First-principles data

SnSb₂Te₄, atomically thin sheet, two layers, turned 180°, Te over Te by rev-vdW-DF2 => conduction band minimum below the vacuum level 4.46 eV
ZrS2, sheet, two layers, parallel, S over S by HSE => conduction band minimum below the vacuum level 5.26 eV
copper iodide, atomically thin sheet, two layers, parallel, I over I by PBEsol+D3(BJ)+SOC => conduction band minimum below the vacuum level 2.91 eV
platinum diselenide, atomically thin sheet, two layers, parallel, Se over Pt by r²SCAN+rVV10 => conduction band minimum below the vacuum level 4.58 eV
molybdenum disulphide, atomically thin sheet by r²SCAN => conduction band minimum below the vacuum level 4.20 eV
PtSSe, atomically thin sheet, two layers, turned 180°, Se over Se by PBE+D3(BJ) (remark: doubtful) => conduction band minimum below the vacuum level 5.15 eV
gallium selenide, atomically thin sheet, two layers, parallel, Se over Ga by PBE+D3(BJ) => conduction band minimum below the vacuum level 3.99 eV
tungsten disulfide, atomically thin sheet by DFT-LDA => conduction band minimum below the vacuum level 3.66 eV